When the reaction CH3CH2CH* → CH3CH2C* + H* on Ir(100) is calculated with harmonic transition-state theory on optB88-vdW//rev-vdW-DF2 (remark: the same calculation in rev-vdW-DF2 missed its lab check on barriers), the log10 of the forward rate constant in s⁻¹ (200 °C) is 11.7, the log10 of the forward rate constant in s⁻¹ (300 °C) is 11.9, the log10 of the forward rate constant in s⁻¹ (400 °C) is 12.1 and the log10 of the backward rate constant in s⁻¹ (300 °C, per site at unit coverages) is 4.6.
We ran harmonic transition-state theory on rev-vdW-DF2 on the reaction (CH3)2NNH2* → N(CH3)2* + NH2* on Ru(0001) precovered with 0.6 cymene per nm² (1.59 nm² cell, cymene: p-cymene) (remark: this method missed its lab check on clean surfaces' barriers; may be too fast, as any rise to the separated fragments isn't counted) and found that its log10 of the forward rate constant in s⁻¹ (200 °C) is 10.3, its log10 of the forward rate constant in s⁻¹ (300 °C) is 10.9 and its log10 of the forward rate constant in s⁻¹ (400 °C) is 11.2.
We ran harmonic transition-state theory on r2SCAN+rVV10//rev-vdW-DF2 on the reaction N2H4* → NH2NH* + H* on Rh(211) precovered with 5.6 Cl per nm² (1.07 nm² cell) (remark: the same calculation in rev-vdW-DF2 missed its lab check on clean surfaces' barriers; the layer rearranges into a higher form than its reference, and a lower one may exist; the slab's lower magnetic state isn't used) and found that its log10 of the forward rate constant in s⁻¹ (200 °C) is 4.4, its log10 of the forward rate constant in s⁻¹ (300 °C) is 5.9, its log10 of the forward rate constant in s⁻¹ (400 °C) is 7.1 and its log10 of the backward rate constant in s⁻¹ (300 °C, per site at unit coverages) is 5.6.